First-principles data

Task: estimate the PBE0-D3(BJ) on r²SCAN+rVV10 geometries result for one H2 molecule in amorphous GeSe (at one cell's bottleneck, centred 2.11 Å from the nearest atom of the undisturbed glass, closest contact H to Se 2.54 Å) (remark: not checked against measurements; a learned potential made the glass).
Answer: activation energy for permeation, from the gas phase to the top of the easiest path through the glass 0.55 eV and migration energy Em (deepest site to the peak of the lowest-barrier path across the glass) 0.69 eV

Task: estimate the DFT (PBEsol) result for a single gallium adatom on the silicon (100)-(2×1) surface with one chlorine atom bonded to every dimer atom (remark: the same calculation in r2SCAN+rVV10 missed its lab check on metal adatoms).
Answer: adsorption energy relative to the free atom (negative = bound) -2.164 eV

Q: What does r²SCAN-D4//ωB97X-D3(BJ) (ωB97X-V for some structures) give for the reactant complex of the gas-phase ligand exchange Ni(tmeda)Cl2 + SiH2I2 → Ni(tmeda)ClI + SiH2ClI (triplet; tmeda: tetramethylethylenediamine) (remark: not checked against measurements)?
A: The enthalpy minus the summed enthalpies of the isolated reactants, all at 298 K is -26.9 kJ mol⁻¹.

Task: estimate the DFT (r2SCAN) result for polar orthorhombic (Pca21) HfO2 with Y on 6.25% of the cation sites and compensating vacancies on 1.56% of the O sites ((001) film at -2% biaxial strain, one quasi-random Hf30Y2O63 cell, uniform polarization reversal through the tetragonal structure) (remark: the same calculation in r2SCAN+rVV10 missed its lab check; real films switch at far lower fields).
Answer: intrinsic coercive field from max. dE/dP along the path, forward switching 15.9 MV/cm and intrinsic coercive field from the maximum slope of the switching path, backward 11.1 MV/cm

Q: What does r²SCAN on HSE06 geometries give for Ta on Zr's site next to interstitial H in monoclinic ZrO2 (space group P21/c) (charge +1, spin 1/2, about C1 symmetry, nucleus: Zr with 7 O at 2.05 to 2.28 Å, 3.43 Å from the atom with the most spin) (remark: hardly checked against measurements for such a metal; this charge is never the stable one; the isotropic part lacks core polarization; in a test radical the isotropic part was over 25% off the all-electron value)?
A: The ⁹¹Zr anisotropic hyperfine coupling constant b (A∥ = a + 2b) is -0.25 MHz.

Task: estimate the DFT (r2SCAN) result for an O atom (bonded to 1 In and 2 Ga; 2.57 Å from the defect) at interstitial H (charge -1; as a hydroxyl; nearest metals Ga at 2.2 Å, Zn at 2.3 Å, In at 2.4 Å, In at 3.0 Å and In at 3.0 Å) in amorphous In-Ga-Zn oxide (In:Ga:Zn = 2:1:1) (remark: not checked against measurements; a learned potential made the glass; it may ionize in a larger cell; metals trap two of the electrons, and in HSE06 such forms are almost never as stable as charge +1; without the cell's charged background, about 0.2 eV higher per unit of positive charge; with the core hole its sign may differ).
Answer: initial-state O 1s core-level binding energy shift relative to the O average in the defect-free film -0.02 eV and initial-state ΔBE(O 1s) vs. the same atom without the defect -0.20 eV

Task: estimate the RPBE//rev-vdW-DF2 result for loss of one I atom from adsorbed MoI4 to the surface, forming MoI3* and I*, on Si-terminated Mo5Si3(110) (remark: it probably has a faster way to split; only an estimate, as no saddle converged).
Answer: activation energy from the adsorbed reactant 0.61 eV and apparent activation energy relative to the gas-phase reactant -1.12 eV

Q: What does PBE0-D3(BJ)/SMD//B3LYP-D4 give for the breaking of the Al-As bond in a cluster model of AlAs, AlCl2(H2O)-AsH2, on reaction with OH⁻ in the aqueous phase (hydrolysis in 1 M etchant with 3 extra explicit solvent waters) (remark: this method missed its lab check; in ωB97M-V/SMD it lies below a neighboring minimum, so is no barrier from that side; includes the metal's uptake of water; the metal may hold too few waters)?
A: The free energy of the hydrogen-transfer transition state TS2 with respect to the isolated reactants at 25 °C is -68.1 kJ mol⁻¹.